- reaction of MoCl4 gas with 2 BH3 gas to form solid molybdenum, 2 BHCl2(g) and 2 H2(g): RPBE//rev-vdW-DF2 (remark: this method missed its lab check, putting depositions too far uphill) ΔE_el for the reaction -2.54 eV, Gibbs free energy change at 200 °C for gaseous reactants and products each at 1 bar -3.02 eV, Gibbs free energy change at 300 °C for gaseous reactants and products each at 1 bar -3.10 eV, Gibbs free energy change at 400 °C for gaseous reactants and products each at 1 bar -3.18 eV
- reaction Ir(EtCp)(cod)(g) + 26/5 N2H4(g) → Ir(s) + 52/5 HCN(g) + 13/2 H2(g) + 23/5 CH4(g), cod: 1,5-cyclooctadiene: RPBE//rev-vdW-DF2 (remark: this method missed its lab check, putting depositions too far uphill) ΔE_el for the reaction 5.14 eV, Gibbs free energy change at 200 °C for gaseous reactants and products each at 1 bar -8.41 eV, Gibbs free energy change at 300 °C for gaseous reactants and products each at 1 bar -10.69 eV, Gibbs free energy change at 400 °C for gaseous reactants and products each at 1 bar -12.99 eV
- reaction 5 Mo((CH3)3CN)2(N(CH3)2)2(g) + 3/2 Si2Cl6(g) → Mo5Si3(s) + 10 CH3C(CH2)CH3(g) + 10 CH3NCH2(g) + 11/2 H2(g) + 5 N2(g) + 9 HCl(g): r2SCAN+rVV10//rev-vdW-DF2 (remark: this method missed its lab check, putting depositions too far uphill) ΔE_el for the reaction 25.41 eV, Gibbs free energy change at 200 °C for gaseous reactants and products each at 1 bar -1.75 eV, Gibbs free energy change at 300 °C for gaseous reactants and products each at 1 bar -6.61 eV, Gibbs free energy change at 400 °C for gaseous reactants and products each at 1 bar -11.48 eV
- reaction Pt(CH3)3Cp(g) + 2 HCHO(g) → Pt(s) + 4 C2H2(g) + 2 CO(g) + 5 H2(g): RPBE//rev-vdW-DF2 (remark: this method missed its lab check, putting depositions too far uphill) ΔE_el for the reaction 8.76 eV, Gibbs free energy change at 200 °C for gaseous reactants and products each at 1 bar 2.34 eV, Gibbs free energy change at 300 °C for gaseous reactants and products each at 1 bar 1.26 eV, Gibbs free energy change at 400 °C for gaseous reactants and products each at 1 bar 0.16 eV
- the reaction Co(CH2CHCH2)(CO)3(g) + Si2Cl6(g) + 2 H2(g) → CoSi2(s) + 3/2 C2H2(g) + 3 CO(g) + 6 HCl(g): RPBE//rev-vdW-DF2 (remark: this method missed its lab check, putting depositions too far uphill) ΔE_el for the reaction 8.10 eV, Gibbs free energy change at 200 °C for gaseous reactants and products each at 1 bar 3.12 eV, Gibbs free energy change at 300 °C for gaseous reactants and products each at 1 bar 2.19 eV, Gibbs free energy change at 400 °C for gaseous reactants and products each at 1 bar 1.27 eV
- reaction of WF6 gas with 3 HCOOH gas to form solid tungsten, 3 CO2(g) and 6 HF(g): RPBE//rev-vdW-DF2 (remark: this method missed its lab check, putting depositions too far uphill) ΔE_el for the reaction 2.13 eV, Gibbs free energy change at 200 °C for gaseous reactants and products each at 1 bar -1.22 eV, Gibbs free energy change at 300 °C for gaseous reactants and products each at 1 bar -1.87 eV, Gibbs free energy change at 400 °C for gaseous reactants and products each at 1 bar -2.53 eV
- reaction Rh(cod)Cp(g) + 5/4 CH3OH(g) → Rh(s) + 13/8 cod(g) + 5/4 HCHO(g), cod: 1,5-cyclooctadiene: optB88-vdW//rev-vdW-DF2 (remark: this method missed its lab check, putting depositions too far uphill) ΔE_el for the reaction 0.67 eV, Gibbs free energy change at 200 °C for gaseous reactants and products each at 1 bar 0.07 eV, Gibbs free energy change at 300 °C for gaseous reactants and products each at 1 bar -0.04 eV, Gibbs free energy change at 400 °C for gaseous reactants and products each at 1 bar -0.15 eV
- reaction Co(tmeda)Cl2(g) + 2/3 Al(CH3)3(g) → Co(s) + 2/3 AlCl3(g) + CH3N(CH3)CHCHN(CH3)CH3(g) + 2 CH4(g), tmeda: tetramethylethylenediamine: optB88-vdW//rev-vdW-DF2 (remark: this method missed its lab check, putting depositions too far uphill) ΔE_el for the reaction -1.48 eV, Gibbs free energy change at 200 °C for gaseous reactants and products each at 1 bar -2.77 eV, Gibbs free energy change at 300 °C for gaseous reactants and products each at 1 bar -3.01 eV, Gibbs free energy change at 400 °C for gaseous reactants and products each at 1 bar -3.25 eV
- reaction Ni(CH2CHCH2)Cp(g) + 44/5 O2(g) → Ni(s) + 8 CO2(g) + 17/5 H2(g) + 8/5 H2O(g): rev-vdW-DF2 (remark: this method missed its lab check, putting depositions too far uphill) ΔE_el for the reaction -36.63 eV, Gibbs free energy change at 200 °C for gaseous reactants and products each at 1 bar -38.47 eV, Gibbs free energy change at 300 °C for gaseous reactants and products each at 1 bar -38.79 eV, Gibbs free energy change at 400 °C for gaseous reactants and products each at 1 bar -39.12 eV
- reaction Co(tmeda)Cl2(g) + 5/3 Al(CH3)3(g) → CoAl(s) + 2/3 AlCl3(g) + 9/2 C2H4(g) + 2 HCN(g) + 11/2 H2(g), tmeda: tetramethylethylenediamine: r2SCAN+rVV10//rev-vdW-DF2 (remark: this method missed its lab check, putting depositions too far uphill) ΔE_el for the reaction 7.15 eV, Gibbs free energy change at 200 °C for gaseous reactants and products each at 1 bar -0.53 eV, Gibbs free energy change at 300 °C for gaseous reactants and products each at 1 bar -1.83 eV, Gibbs free energy change at 400 °C for gaseous reactants and products each at 1 bar -3.14 eV